Calculated properties

substitutional O at the N site in an amorphous Al2O3 stack between TiN(001) electrodes with 5.2 extra O/nm², site in the electrode's interface layer (interface 1), CN(Ti) = 5, 8.6×10¹³ cm⁻²; LAK (remark: one site in one model; not checked against measurements); ΔE_f at the gate-electrode Fermi level, O2 and N2 molecules as references -2.46 eV
interstitial O in a stack of amorphous HfO2 between Pt(111) electrodes, 1.7 Å from the electrode's outer plane at interface 1, 9.9×10¹³ per cm²; HSE06 (remark: one site in one model; the defect moves or rebonds away from this site; includes a wider rearrangement of the stack; run without spin; not checked against measurements); formation energy with the electron reservoir at the electrode Fermi level and O2 molecules as the atomic reservoir -1.17 eV
W on Zr's site in a stack of orthorhombic Hf0.5Zr0.5O2 between W(001) electrodes with 6.0 more O per nm², 2.6 Å from the outer electrode plane, interface 1, nearest neighbours 7 O, 7.5×10¹³ per cm²; LAK (remark: one site in one model; far spins add noise; not checked against measurements); formation energy at the electrode's Fermi level (against bcc W and hcp Zr) 5.28 eV
an O vacancy in a stack of amorphous Al2O3 between Pt(111) electrodes, 9.0 Å from the electrode's outer plane at interface 2, in the amorphous Al2O3, at a site bonded to 3 Al, 9.9×10¹³ per cm²; HSE06 (remark: one site in one model; includes a wider rearrangement of the stack; run without spin; not checked against measurements); formation energy with the electron reservoir at the electrode Fermi level and O2 molecules as the atomic reservoir 2.37 eV; energy to transfer this site's O into an inner interstitial site of the electrode (negative if energetically favourable) 3.22 eV; relocation energy of oxygen from this site to the nearest interface (negative if favorable) 1.21 eV
F interstitial in a TiN(001)/monoclinic ZrO2(010)/TiN(001) stack containing 5.5 additional O per nm², interface 1, 2.1 Å from the electrode's surface plane, 9.2×10¹³ /cm²; HSE06 (remark: one site in one model; includes a wider rearrangement of the stack; not checked against measurements); formation energy with the electron reservoir at the electrode Fermi level and F2 molecules as the atomic reservoir -2.89 eV
H interstitial in a stack of amorphous HfO2 between two TaN(001) electrodes, interface 1, 2.1 Å from the electrode's surface plane, 8.0×10¹³ /cm²; r2SCAN (remark: one site in one model; not checked against measurements); formation energy with the electron reservoir at the electrode Fermi level and H2 molecules as the atomic reservoir -0.60 eV
La on Hf's site in a stack of monoclinic HfO2(010) between TiN(001) electrodes with 3.7 more O per nm², 2.8 Å from the electrode's outer plane at interface 1, at a site bonded to 6 O, 9.4×10¹³ per cm²; HSE06 (remark: one site in one model; a hybrid's energy for a metal is a doubtful reference; not checked against measurements); E^f(E_F = E_F,electrode) with μ_La from dhcp La and μ_Hf from hcp Hf 0.26 eV
O vacancy in a stack of amorphous HfO2 and amorphous SiO2 between TiN(001) electrodes with 1.7 more O per nm², 2.1 Å from the electrode's outer plane at interface 1 (with the amorphous HfO2), at a site bonded to 2 Hf + 1 Ti, 8.6×10¹³ per cm²; LAK (remark: one site in one model; the defect moves or rebonds away from this site; not checked against measurements); formation energy with the electron reservoir at the electrode Fermi level and O2 molecules as the atomic reservoir 6.24 eV; energy to transfer this site's O into an inner interstitial site of the electrode (negative if energetically favourable) 7.97 eV; scavenging energy for moving this site's O into an existing N vacancy in the electrode (negative = favourable) 1.75 eV; relocation energy of oxygen from this site to the nearest interface (negative if favorable) 1.23 eV
interstitial C in a stack of orthorhombic Hf0.5Zr0.5O2 between TiN(111) electrodes with 5.6 more O per nm², interface 1, 1.4 Å from the electrode's surface plane, 6.3×10¹³ /cm²; HSE06 (remark: one site in one model; the defect moves or rebonds away from this site; run without spin; not checked against measurements); formation energy at the electrode's Fermi level (against graphite) -1.10 eV
F-for-O substitution in the W(110)/a-HfO2/W(110) stack (excess O: 6.2 nm⁻²), 1.6 Å from the outermost atomic plane of the electrode at interface 1, coordinated by 1 Hf and 2 W, 8.8×10¹³ cm⁻²; PBEsol (remark: one site in one model; not checked against measurements); ΔE_f at the gate-electrode Fermi level, F2 and O2 molecules as references 0.76 eV
O vacancy in an Mo(110)–m-HfO2(010)–Mo(110) sandwich containing 5.6 surplus O atoms per nm², monoclinic HfO2 region, 4.7 Å away from the last atomic plane of the electrode at interface 2, bonded to 3×Hf, 9.4×10¹³ cm⁻²; r2SCAN (remark: one site in one model; not checked against measurements); formation energy with the electron reservoir at the electrode Fermi level and O2 molecules as the atomic reservoir 6.66 eV; energy to transfer this site's O into an inner interstitial site of the electrode (negative if energetically favourable) 5.80 eV; relocation energy of oxygen from this site to the nearest interface (negative if favorable) 2.67 eV
Cl_O in the TaC(001)/m-HfO2(001)/TaC(001) stack, 2.3 Å from the outermost atomic plane of the electrode at interface 1, coordinated by 2 Hf and 1 Ta, 7.5×10¹³ cm⁻²; HSE06 (remark: one site in one model; not checked against measurements); ΔE_f at the gate-electrode Fermi level, Cl2 and O2 molecules as references 3.45 eV
interstitial O in a stack of amorphous ZrO2 between Pt(111) electrodes, 1.1 Å from the electrode's outer plane at interface 1, 9.9×10¹³ per cm²; r2SCAN (remark: one site in one model; not checked against measurements); formation energy with the electron reservoir at the electrode Fermi level and O2 molecules as the atomic reservoir -1.52 eV
O vacancy in a stack of amorphous SiO2 sandwiched between Ru(0001) electrodes, with an excess of 1.1 O per nm², 1.8 Å from the outermost atomic plane of the electrode at interface 2, coordinated by 2 Ru and 1 Si, 10.5×10¹³ cm⁻²; r2SCAN (remark: one site in one model; not checked against measurements); formation energy with the electron reservoir at the electrode Fermi level and O2 molecules as the atomic reservoir 4.31 eV; energy to transfer this site's O into an inner interstitial site of the electrode (negative if energetically favourable) 5.25 eV; relocation energy of oxygen from this site to the nearest interface (negative if favorable) 1.29 eV
V_O in Ru(0001)/a-Al2O3/Ru(0001), in the a-Al2O3 dielectric, 3.5 Å from the terminating plane of the electrode at interface 1, first shell of 3 Al, density per area 10.5×10¹³ cm⁻²; HSE06 (remark: one site in one model; includes a wider rearrangement of the stack; run without spin; not checked against measurements); formation energy with the electron reservoir at the electrode Fermi level and O2 molecules as the atomic reservoir 4.85 eV; energy to transfer this site's O into an inner interstitial site of the electrode (negative if energetically favourable) 5.94 eV; relocation energy of oxygen from this site to the nearest interface (negative if favorable) 1.82 eV
interstitial H in a stack of amorphous Al2O3 between Mo(110) electrodes with 6.2 more O per nm², 3.3 Å inside the electrode from interface 1, 8.9×10¹³ per cm²; HSE06 (remark: one site in one model; not checked against measurements); formation energy with the electron reservoir at the electrode Fermi level and H2 molecules as the atomic reservoir 0.35 eV
V_O in Ru(0001)/a-HfO2/Ru(0001), in the a-HfO2 dielectric, 5.2 Å from the terminating plane of the electrode at interface 2, first shell of 3 Hf, density per area 10.5×10¹³ cm⁻²; r2SCAN (remark: one site in one model; includes a wider rearrangement of the stack; a lone defect's would differ; not checked against measurements); formation energy with the electron reservoir at the electrode Fermi level and O2 molecules as the atomic reservoir 4.51 eV; energy to transfer this site's O into an inner interstitial site of the electrode (negative if energetically favourable) 5.43 eV; relocation energy of oxygen from this site to the nearest interface (negative if favorable) 1.24 eV
vacancy on an O site in a stack of amorphous HfO2 with Ti3AlC(001) electrodes on both sides, in the a-HfO2 dielectric, 3.8 Å from the terminating plane of the electrode at interface 1, first shell of 4 Hf, density per area 7.2×10¹³ cm⁻²; r2SCAN (remark: one site in one model; not checked against measurements); formation energy with the electron reservoir at the electrode Fermi level and O2 molecules as the atomic reservoir 6.50 eV; energy to transfer this site's O into an inner interstitial site of the electrode (negative if energetically favourable) 2.14 eV; scavenging energy for moving this site's O into an existing C vacancy in the electrode (negative = favourable) 0.64 eV; relocation energy of oxygen from this site to the nearest interface (negative if favorable) 1.58 eV
interstitial O in a stack of amorphous Al2O3 between TaN(001) electrodes, 1.9 Å from the electrode's outer plane at interface 1, 8.0×10¹³ per cm²; LAK (remark: one site in one model; not checked against measurements); formation energy with the electron reservoir at the electrode Fermi level and O2 molecules as the atomic reservoir -5.40 eV
H-for-O substitution in the W(110)/a-Al2O3/W(110) stack (excess O: 6.2 nm⁻²), 1.5 Å from the outermost atomic plane of the electrode at interface 1, coordinated by 1 Al and 3 W, 8.8×10¹³ cm⁻²; LAK (remark: one site in one model; the defect moves or rebonds away from this site; not checked against measurements); ΔE_f at the gate-electrode Fermi level, H2 and O2 molecules as references 3.94 eV
H-for-O substitution in the Mo(110)/a-SiO2/Mo(110) stack (excess O: 1.8 nm⁻²), in the a-SiO2 dielectric, 9.2 Å from the terminating plane of the electrode at interface 1, first shell of 2 Si, density per area 8.9×10¹³ cm⁻²; HSE06 (remark: one site in one model; includes a wider rearrangement of the stack; not checked against measurements); ΔE_f at the gate-electrode Fermi level, H2 and O2 molecules as references 6.42 eV
vacancy on an O site in a stack of amorphous Ta2O5 with TiN(001) electrodes on both sides, in the a-Ta2O5 dielectric, 7.4 Å from the terminating plane of the electrode at interface 1, first shell of 2 Ta, density per area 8.6×10¹³ cm⁻²; r2SCAN (remark: one site in one model; not checked against measurements); formation energy with the electron reservoir at the electrode Fermi level and O2 molecules as the atomic reservoir 6.13 eV; ΔE for O scavenging from this site into an inner N site of the electrode, displaced N towards or into the interface (negative if favourable) 6.62 eV; scavenging energy for moving this site's O into an existing N vacancy in the electrode (negative = favourable) 1.41 eV; relocation energy of oxygen from this site to the nearest interface (negative if favorable) 2.74 eV